We ran HSE06+D3 on CrMoF₇ [C2] and found that its magnetization M is 0.00 Bohr magnetons per atom.
We ran r²SCAN+U on MnTeO₃ (manganese tellurite) [Pnma] and found that its magnetization M is 0.00 Bohr magnetons per atom.